formula	case	method	remark	result
clean (001) surface of germanium with 2×1 periodicity	reaction Si3H8(g) → SiH(SiH3)2* + H* (dissociative adsorption) at the two atoms of one dimer (bare Ge and bare Ge), 2.56 nm² cell	rev-vdW-DF2//r2SCAN+rVV10	not checked against measurements	energy of adsorption before reaction, with negative values for bound states -0.63 eV; overall reaction energy, from the separated reactants to the product -1.65 eV
H-terminated Si(001)-(2×1)	reaction GeCl2(g) + H* → GeHCl2* (insertion in a surface bond) at a surface Ge atom next to Si, 2.36 nm² cell	RPBE//r2SCAN+rVV10	not checked against measurements	energy change on reactant adsorption (adsorbed minus separated) 0.26 eV; ΔE from reactants at infinite separation to product -0.33 eV
ZnF2 surface with (110) orientation	ligand transfer F* + SiCl2(CH3)2 → Cl* + SiFCl(CH3)2, which hands Cl to a top Zn atom (originally bonded to 5 F), 1.65 nm² cell	r2SCAN+rVV10	not checked against measurements	energy of adsorption before the reaction step (negative if bound) -1.15 eV; reaction energy at infinite separation of both reactants and products -0.73 eV; reaction energy with products still adsorbed, relative to the separated reactants -1.04 eV; reaction energy of the product desorption step 0.32 eV
α-quartz SiO2(0001) with 9.7 F per nm²	etch step (*O)2SiF2 + ClF3(g) → (*O)SiF3 + *OClF2 (ClF3 breaking the Si-O back bond), 1.44 nm² cell	HSE06-D3(BJ)//r2SCAN+rVV10	not checked against measurements	energy of adsorption before the reaction step (negative if bound) -0.21 eV
adsorbate-free c(4×4)β GaAs(001)	reaction Ga(CH3)3(g) → Ga(CH3)2* + CH3* (dissociative adsorption) at the two atoms of one dimer (bare As and bare As), the dimer is the middle one of its block, 1.28 nm² cell	r2SCAN+rVV10	not checked against measurements	energy of adsorption before reaction, with negative values for bound states -0.58 eV; overall reaction energy, from the separated reactants to the product -1.14 eV
H-terminated Si(111) with one H per top-layer Si atom	etch step (*Si)GeBr3 + Br(g) → *Si• + GeBr4(g) (Br• breaking the last Ge-Si back bond, from the Ge side), 1.15 nm² cell	rev-vdW-DF2//r2SCAN+rVV10	not checked against measurements; without the halogen atom's spin-orbit coupling	energy of adsorption before the reaction step (negative if bound) -0.42 eV; reaction energy at infinite separation of both reactants and products -0.38 eV; reaction energy with products still adsorbed, relative to the separated reactants -0.77 eV
hydroxylated monoclinic ZrO2(-111), with 4.5 bridging OH per nm²	reaction O-Zr(NMe2)3* + H2O → O-Zr(NMe2)2(OH)* + HNMe2 (co-reactant's ligand exchange; following O-H* + Zr(NMe2)4 → O-Zr(NMe2)3* + HNMe2; the grafted Zr is bonded to two O of the surface), 1.33 nm² cell	rev-vdW-DF2//r2SCAN+rVV10	not checked against measurements	energy of adsorption before reaction, with negative values for bound states -1.10 eV; E_rxn (separated products vs. separated reactants) -0.68 eV; best-site reaction energy including product desorption, from separated reactants to separated products (best of the sites found) -0.81 eV; energy change from separated reactants to products still adsorbed on the surface -0.81 eV; E_des (product) 0.13 eV
m-HfO2(001) surface hydroxylated with 7.6 bridge-bonded OH per nm²	reaction O-H* + HfCl4 → O-HfCl3* + HCl (first ligand exchange), 1.06 nm² cell	rev-vdW-DF2//r2SCAN+rVV10	not checked against measurements	energy of adsorption before reaction, with negative values for bound states -2.35 eV; E_rxn (separated products vs. separated reactants) -1.22 eV; best-site reaction energy including product desorption, from separated reactants to separated products (best of the sites found) -1.75 eV; energy change from separated reactants to products still adsorbed on the surface -1.62 eV; E_des (product) 0.40 eV
Ag(111) surface, no adsorbates or surface termination groups	reaction SiMe3(NMe2) → SiMe3* + NMe2* (dissociative adsorption), 1.15 nm² cell	RPBE//r2SCAN+rVV10	not checked against measurements	energy of adsorption before reaction, with negative values for bound states 0.62 eV; overall reaction energy, from the separated reactants to the product 2.39 eV
H-covered GaN(0001)	reaction NH2(g) + H* → NH3(g) (abstraction by a radical) at a surface Ga atom, H on three top atoms in four, 1.05 nm² cell	RPBE//r2SCAN+rVV10	not checked against measurements	energy of adsorption before reaction, with negative values for bound states -1.17 eV; E_rxn (separated products vs. separated reactants) -1.44 eV; energy change from separated reactants to products still adsorbed on the surface -2.63 eV; E_des (product) 1.19 eV
β-Si3N4(0001) surface with 6.0 NH2/nm² and 6.0 NH/nm²	reaction N-H* + WCl5 → N-WCl4* + HCl (first ligand exchange), 1.50 nm² cell	RPBE//r2SCAN+rVV10	not checked against measurements	energy of adsorption before reaction, with negative values for bound states -0.04 eV; energy change from separated reactants to products still adsorbed on the surface 0.62 eV
H-covered 4H-SiC(000-1)	reaction CH3(g) + H* → CH4(g) (abstraction by a radical) at a surface C atom, 0.98 nm² cell	ωB97M-V//r2SCAN+rVV10	not checked against measurements	energy of adsorption before reaction, with negative values for bound states -0.12 eV; E_rxn (separated products vs. separated reactants) -0.21 eV; energy change from separated reactants to products still adsorbed on the surface -0.36 eV; E_des (product) 0.15 eV